Computed values

clean (110)-oriented RuAl surface, Cl atom (in Cl3OW; bonded to W) of reacted WOCl4 (split into Cl3OW (on Al and Ru) and Cl (on Al and Ru)), 1.00 nm⁻² coverage by r²SCAN ΔSCF on r²SCAN+rVV10 geometries (remark: not checked against measurements; other products may be lower) → Cl 2p3/2 binding energy shift relative to Cl bonded to W in gas-phase WOCl4 (work function of the adsorbate-free surface added) -2.71 eV, initial-state term of ΔE_B(Cl 2p3/2) relative to Cl attached to W in WOCl4 gas, after adding the work function Φ of the adsorbate-free surface -0.72 eV, screening term in ΔE_B(Cl 2p3/2) relative to W-bound Cl in WOCl4(g), with the adsorbate-free work function φ added to the Fermi-referenced E_B -1.99 eV
fluorinated rutile SnO2(110), with 4.7 terminal F and 4.7 bridging F per nm², band of the skeletal bend at Sn bonded to two F and four O (mixed with the symmetric Sn-F stretch of F bonded to two Sn; 2 modes per cell), lateral cell size 1.3 nm² by r²SCAN+rVV10 (remark: not checked against measurements) → out-of-plane IR intensity per cell 66 km/mol
gas-phase negative-ion formation process BCl + e⁻ → Cl⁻ + B by B2GP-PLYP-D3(BJ)//ωB97X-D3(BJ) (remark: not checked against measurements) → thermochemical reaction threshold ΔE(0 K) 1.62 eV
elementary step SiH2* + * → SiH* + H* on Ru(0001) by rev-vdW-DF2 (remark: this method missed its lab check) → activation energy (E_a) relative to the adsorbed reactant state 0.01 eV
a-InGaZnO (In:Ga:Zn = 2:1:1), Zn atom (bonded to 4 O; 3.52 Å from the defect) at an O vacancy (charge 0; the missing O was bonded to 1 In, 1 Ga and 1 Zn; nearest metals Ga at 1.5 Å, In at 1.9 Å, Zn at 2.5 Å, Ga at 3.4 Å and Zn at 3.5 Å) by LAK on r²SCAN geometries (remark: such values missed their lab check; a learned potential made the glass) → C_Q(⁶⁷Zn) -36.9 MHz
OH-terminated α-cristobalite SiO2(101), 4.9 single SiOH/nm², reaction O-SiH2(NHtBu)* + H → O-SiH2* + tBuNH2 (ligand's removal by a hydrogen atom; following O-H* + SiH2(NHtBu)2 → O-SiH2(NHtBu)* + tBuNH2; the grafted Si is bonded to one O of the surface), 1.63 nm² slab cell by HSE06-D3(BJ)//r²SCAN+rVV10 with a CCSD(T) cluster correction (remark: not checked against measurements; the saddle covers only part of the step) → overall barrier height, largest energy difference between any state and a later, higher one, counting desorption 0.65 eV
solid Ta(iPr-famd)(NMe2)3(N3), crystalline molecular solid of P212121 symmetry, 4 formula units per primitive unit cell by PBE0-D4//rev-vdW-DF2 (remark: the same calculation in rev-vdW-DF2 missed its lab check on differences between like compounds) → ΔE_sub (static, no vibrations) 105.8 kJ/mol, enthalpy of sublimation at 298 K, estimated as the static sublimation energy minus 2RT 100.8 kJ/mol, D4 vdW part of the vibrationless sublimation energy 112.2 kJ/mol
tungsten disilicide (I4/mmm), Pt_W defect by LAK + defect scattering theory (remark: not checked against measurements; only the initial slope, as a whole at.% may add far less) → Δρ_0,avg/c in the dilute limit 132 μΩ cm per at.%
reaction Ni(dmap)* → Ni* + dmap* on Al/Ni-terminated NiAl(110), dmap: 1-dimethylamino-2-propoxide by harmonic transition-state theory on optB88-vdW//rev-vdW-DF2 (remark: the same calculation in rev-vdW-DF2 missed its lab check on barriers) → log10 k_fwd (s⁻¹) at 200 °C 5.1, log10 k_fwd (s⁻¹) at 300 °C 6.5, log10 k_fwd (s⁻¹) at 400 °C 7.5, log10(k_rev/s⁻¹) at 300 °C, per site at unit coverages 10.6
Hf(OtBu)4 adsorbed on TiN(111), with a full layer of O in the places of the next N, and H on one O in three, adsorbed as the whole molecule, 0.62 per square nanometre by vdW-DF2 (remark: not checked against measurements; an idealized termination; at best metastable, as a reacted form is lower in r2SCAN+rVV10) → ΔE_ads (negative means binding) -0.96 eV
S-decorated Σ5 (310)[001] symmetric tilt GB in face-centred cubic Cu, substituted for Cu, areal solute concentration 2.47 atoms/nm² by LAK + Landauer transport (remark: the same calculation in r2SCAN missed its lab check on pure metals' clean boundaries) → change in specific resistance relative to the clean grain boundary 0.317 fΩ m², specific resistance 0.474 fΩ m², mean reflection coefficient for electrons 35.1 %, Landauer conductance divided by cross-sectional area 0.7409 ×10¹⁵ S/m²
aqueous reaction with reactants H2O2 and GeH2F(GeH3) and products H2O and GeHF(OH)(GeH3), 1 M undissociated species in pure water, implicit solvent only by ωB97M-V/SMD//B3LYP-D4 (remark: checked against only a few measurements) → change in Gibbs energy on reaction at 25 °C -375.8 kJ/mol, E_el(products) − E_el(reactants) -395.1 kJ/mol
p(2×2)-O/Ir(111) (0.25 ML, fcc hollow), surface Ir atom (bonded to O and 9 Ir, and to Co of the adsorbate; 1.1 Å below the adsorbate-free surface's top heavy atom) beside reacted CoCp(CO)2 (split into C6H5CoO (on Ir) and CO (on Ir)), 0.98 nm⁻² coverage by r²SCAN on r²SCAN+rVV10 geometries (remark: other products may be lower) → ground-state QTAIM charge of Ir 0.14 e, QTAIM charge of Ir in the presence of the core hole, including the hole's charge -0.03 e
β-gallium oxide (C2/m), N_i defect, q = +1, S = 1, approx. Cs point group by PBEsol on HSE06 geometries → total net spin on gallium atoms 0.12 electrons, total net spin on nitrogen atoms 0.99 electrons, total net spin on oxygen atoms 0.89 electrons
subsurface interstitial H under the Ni/Si-terminated NiSi(010) surface, axes b < a < c, 1.7 H atoms/nm², most stable site up to 2.15 Å deep by rev-vdW-DF2 (remark: this method missed its lab check on pure metals) → E_abs(H) vs. ½ H2(g) (exothermic if < 0) 0.75 eV, E_rel with respect to H_ads 1.15 eV
CH4 adsorbed on β-Si3N4(0001) with 6.0 OH and 6.0 NH per nm², coverage 0.67 per nm², intact by r²SCAN+rVV10 (remark: the surface is metastable, as it has a lower form) → surface distortion energy 0.00 eV, adsorbate distortion energy 0.00 eV, interaction energy of adsorbate and substrate frozen in their adsorbed geometries -0.17 eV, non-local van der Waals contribution to the adsorption energy -0.12 eV, ΔE_ZPE on adsorption 0.04 eV, highest adsorbate harmonic frequency 3153 cm-1
vacant N site near the boundary between Al2O3 and GaN(0001), 0.9 Å into the GaN from interface 2 (N-face (000-1) GaN against Al2O3), site bonded to 1 Al + 3 Ga by TASK (remark: one site in one model; shallow levels aren't counted) → stable charge state at the VBM of GaN 3 e, q (E_F at GaN CBM) 0.00 e
elementary step SiCl3F* + * → SiCl3* + F* on C54-TiSi2(111) with Si termination by optB88-vdW//rev-vdW-DF2 (remark: the same calculation in rev-vdW-DF2 missed its lab check; DFT didn't follow the whole path) → activation energy (E_a) relative to the adsorbed reactant state 0.78 eV, E_TS relative to the gas-phase reactant 0.31 eV
bare Mo(110) surface, F atom (in F4W; bonded to W) of the adsorbed product of the step WF5* → WF4* + F* (earlier: WF6 dissociates at its bond to F), 0.89 nm⁻² coverage by RPBE ΔSCF on r²SCAN+rVV10 geometries (remark: not checked against measurements; the product may have lower forms) → F 1s binding energy shift relative to F bonded to W in gas-phase WF6 (work function of the adsorbate-free surface added) -3.98 eV
gaseous SbHBr⁺, singlet, cation of: bromohydridoantimony by ωB97X-D3(BJ) → harmonic vibrational wavenumber (mode 1 of 3, in increasing order) 328 cm-1, harmonic vibrational wavenumber (mode 2 of 3, in increasing order) 677 cm-1, harmonic vibrational wavenumber (mode 3 of 3, in increasing order) 2040 cm-1
nitrogen substituting for oxygen in amorphous indium gallium zinc oxide (In:Ga:Zn = 2:1:3), charge +1, as N bonded to an O, with O bonded to Zn at 2.03 Å, Zn at 2.05 Å, In at 2.37 Å, and N bonded to Zn at 1.90 Å, Zn at 2.09 Å, In at 2.23 Å by r2SCAN (remark: a learned potential made the glass) → O-N bond length 1.547 Å, highest local vibrational mode frequency of the defect (harmonic, frozen host) 716 cm-1, Bader charge of that O -0.90 e, Bader charge of that N -0.85 e
lanthanum substituted on the zirconium site at the 180° domain wall on (010) in ferroelectric Pca2_1 ZrO2, unflipped tetragonal distortion, zero polar-layer shift across the wall, q = -1, defect at x = 0, y = 0, z = 0 of the nonpolar parent cell, areal density 1/(54 Å²) on the wall, wall migration with oxygen remaining in the same tetrahedral hole by PBEsol on r²SCAN+rVV10 geometries (remark: not checked against measurements) → E_b of the pristine domain wall (same wall area) 0.098 eV
(3-aminopropyl)triethoxysilane adsorbed on hydroxylated α-Al2O3(0001), with 15.3 bridging OH per nm², coverage 0.73 per nm², intact by r²SCAN+rVV10 (remark: not checked against measurements) → ΔE_ads (negative means binding) -1.42 eV
bare silicon (001) wafer surface, 2×1 reconstructed, reaction SiH2(g) → SiH2* (addition to dangling bonds; the Si atom bridges the two sites) at the two atoms of one dimer (bare Si and bare Si), 2.36 nm² slab cell by HSE06-D3(BJ)//r²SCAN+rVV10 (remark: not checked against measurements; a structure isn't fully relaxed) → reaction energy ΔE, separated reactants → product -3.66 eV
the gas-phase dissociation MoCl3 → MoCl2 + Cl by B2GP-PLYP-D3(BJ)//ωB97X-D3(BJ) (remark: not checked against measurements) → bond dissociation energy at 0 K 3.99 eV
CdCl2-type NiCl2 (R-3m) by RPBE//rev-vdW-DF2 (remark: open d shells are described poorly without a U; only collinear orders in a small cell were searched) → total magnetic moment per formula unit 0.00 Bohr magnetons, max. atomic moment 1.48 Bohr magnetons [measured: ordered moment = 2.11 μB (CdCl2 type, for Ni)]
reactant complex (RC) of the oxidative addition Co(CO)3(g) + NH3(g) → CoH(NH2)(CO)3(g), calculated as a doublet by PW6B95-D3(BJ)//ωB97X-D3(BJ) (remark: not checked against measurements) → enthalpy minus the summed enthalpies of the isolated reactants, all at 298 K -59.0 kJ/mol
a-SiOCN containing 11 at.% H (Si40O40N18C10H14 cell), one NH3 molecule, at rest in the lowest-energy site of one cell, centered 2.18 Å from the nearest atom of the pristine glass, shortest contact N–H 2.12 Å by r²SCAN+rVV10 (remark: the glass is a bond-switching model) → highest harmonic frequency of the guest (host atoms fixed) 3520 cm-1, 2nd highest harmonic eigenfrequency of the guest with the glass immobilised 3520 cm-1, harmonic vibrational frequency of the guest's 3rd highest mode with the glass atoms frozen 3410 cm-1, 4th highest guest harmonic frequency in the frozen-host approximation 1650 cm-1, 5th highest guest harmonic frequency in the frozen-host approximation 1640 cm-1, 6th highest guest harmonic frequency in the frozen-host approximation 1140 cm-1
the aqueous cleavage of the Si-Si bond of Si(SiH3)2(OH)-SiH3 (a cluster model of silicon) by HF2⁻, 2 further explicit waters, etchant at 1 mol/L, associative path by DLPNO-CCSD(T)/CBS//B3LYP-D4 plus ωB97M-V/SMD solvation (remark: this method missed its lab check; in ωB97M-V/SMD it lies below a neighboring minimum, so is no barrier from that side) → ΔG‡ for H transfer via TS3 measured from the separated reactants at 25 °C 69.3 kJ/mol
amorphous sp²-bonded BN, one HF molecule by transition-state theory on rev-vdW-DF2 on r²SCAN+rVV10 geometries (remark: not checked against measurements; the glass is a bond-switching model; for the intact gas, which may also react with the glass; may be too low, as a cell with no path isn't counted; uncertain by an order of magnitude or more; a real film may be far more permeable; in some cells the gas reacts beyond the saddle) → decadic logarithm of the gas permeability coefficient in mol/(m s Pa), low-concentration limit, 200 °C, median of 2 model cells -28.7, decadic logarithm of the gas permeability coefficient in mol/(m s Pa), low-concentration limit, 400 °C, median of 2 model cells -24.6
rutile-type TiO2 with 2 substitutional Y on the Ti sublattice and 1 vacancy on the O sublattice per 8-formula-unit cell, (110) film with in-plane lattice fixed to RuO2, most favorable arrangement found, space group Cm, No. 8 by r²SCAN+rVV10 (remark: not checked against measurements; the rutile cell is partly reconstructed; for one orientation of the dopants) → effective number of neighbours coordinating yttrium 5.8, maximum yttrium offset with respect to its site in the ideal structure 0.44 Å, maximum oxygen offset with respect to its site in the ideal structure 0.55 Å
hydroxylated monoclinic HfO2(-111), with 2.3 terminal OH and 2.3 bridging OH per nm², reaction O-H* + O-Hf(NMe2)3* → (O)2Hf(NMe2)2* + HNMe2 (later ligand exchange; following O-H* + Hf(NMe2)4 → O-Hf(NMe2)3* + HNMe2; the grafted Hf is bonded to two O of the surface), 1.31 nm² cell by r²SCAN+rVV10 → Bader charge on the reacting O atom in the transition state -1.30 e, Bader charge on the reacting H atom in the transition state 0.57 e, Bader charge on the reacting N atom in the transition state -1.23 e